First-principles data

interstitially incorporated Cu in amorphous Si₃N₄ (charge -1, Fermi level at mid-gap, mean over cells' lowest sites) was studied in DD-PBE0 on r²SCAN geometries (remark: not checked against measurements; a learned potential made the glass; the guest binds to a flaw of the glass in some cells), where its solution energy relative to a free Cu atom equals -1.49 eV. The reaction Mo(C6H6)2 → Mo(C6H6)* + C6H6 on amorphous Si₃N₄ with 4.3 NH₂ and 4.3 NH per 100 Å² of surface (1.16 nm² cell) was studied in rev-vdW-DF2//r²SCAN+rVV10 (remark: r2SCAN+rVV10 missed its lab check on barriers; a lower path may exist; a structure isn't fully relaxed; its edge-sharing tetrahedra may be unusually reactive; one patch of a glass that a learned potential made; the saddle may be that of another motion; the slab has a lower form), where its transition-state energy referenced to the reactants at infinite separation equals 1.36 eV. Within r²SCAN+rVV10, Be/Ge co-substituted wurtzite GaN with cation-site fractions of 8.33% Be and 8.33% Ge (stress-free, one quasi-random Ga40Be4Ge4N48 cell) (remark: not checked against measurements) is found to have a k_t^2 of 1.2 %. Within rev-vdW-DF2, the Rh(CH₃CH(CH₂)CH₃)F₃ surface species on the Al/Rh-terminated (110) facet of RhAl is found to have a minimum Rh-Rh bond length between adsorbate and surface of 2.52 Å, a nearest surface Al distance from adsorbate F of 1.76 Å, a Rh–C bond length in the adsorbate of 2.00 Å, a longest carbon-carbon bond length in the adsorbate of 1.53 Å, a C–H bond length in the adsorbate of 1.14 Å and a r_max(Rh–F), adsorbate-internal bonds of 2.34 Å. the Σ37 (610)[001] symmetric tilt grain boundary in fcc Ag was studied in DFT (r2SCAN) (remark: not checked against measurements), where its W_sep equals 1.59 J/m². Within ωB97X-D3(BJ), gaseous TaCl5(py)⁺ (doublet, cation of: pentachloro(pyridine)tantalum) is found to have a shortest center-to-ligand Ta-Cl distance of 2.244 Å, a longest center-to-ligand Ta–Cl distance of 2.452 Å, a Ta-N internuclear distance of 2.302 Å, a smallest ∠(Cl–Ta–Cl) of 63 degrees, a ∠(Cl–Ta–Cl)_max of 156 degrees and a minimum bond angle θ(Cl–Ta–N) of 81 degrees. Within harmonic transition-state theory on rev-vdW-DF2, loss of one Br atom from adsorbed SiHBr to the surface, forming SiH* and Br*, on Si-terminated WSi₂(112) in the tetragonal phase (remark: this method missed its lab check on barriers; the surface itself rearranges) is found to have a log₁₀ of the forward rate constant k_f (s⁻¹) at 200 °C of 11.0, a log₁₀ of the forward rate constant k_f (s⁻¹) at 300 °C of 11.2 and a log₁₀ of the forward rate constant k_f (s⁻¹) at 400 °C of 11.4. Aniline adsorbed on amorphous Si₂N₂O (1.7 NH₂/nm², 3.4 OH/nm², 3.4 NH/nm²) (1.18 nm² cell) was studied in optB88-vdW//r²SCAN+rVV10 (remark: not checked against measurements; one patch of a glass that a learned potential made; the slab has a lower form), where its molecular adsorption energy (negative if bound) equals -0.92 eV. Within DD-PBE0 on HSE06 geometries, a Ti dopant on a Hf site (TiHf) in m-hafnia (charge -1, spin 1/2, about C1 symmetry, nucleus: O with 1 Ti at 2.03 Å and 2 Hf at 2.03 to 2.09 Å, 2.03 Å from the atom with the most spin) is found to have a Fermi contact hyperfine coupling a_iso of ¹⁷O of 4.35 MHz, a ¹⁷O dipolar hyperfine coupling T (A∥ = a_iso + 2T) of -1.92 MHz, an e²qQ/h for ¹⁷O of -1.09 MHz and a N↑ − N↓ in the atom's Voronoi cell of 0.014 electrons. Within DFT-PBEsol, the Σ33 (225)[1-10] symmetric tilt grain boundary in CsCl-type NiAl (remark: not checked against measurements; a lower structure may exist; may depend on the cell's size) is found to have a γ_GB of 0.956 J/m². The N-N pair (N(C)–Nᵢ) in 4H-silicon carbide (4H polytype, charge 0, on the C site with 4 Si at 1.88 to 1.90 Å, atom: N with 1 N at 1.41 Å and 2 Si at 1.71 Å, part of the defect) was studied in DFT (r2SCAN), where its QTAIM atomic charge of N in the ground state equals -1.56 e. Y_Zr–V_O pair at the 180° (100) DW in polar o-phase ZrO₂ (Pca2_1) (with the tetragonal pattern kept and the polar layers in register, charge +1, defect at (0, 0, 0) and (0.25, -0.25, 0.25) of the non-polar parent's cell, 3-fold O site, one defect per 51 Å² of wall, wall moving with oxygen staying in its cation tetrahedron) was studied in PBEsol on r²SCAN+rVV10 geometries (remark: not checked against measurements; depends on the cell's width), where its pristine-wall migration barrier for the same area of wall equals 0.198 eV.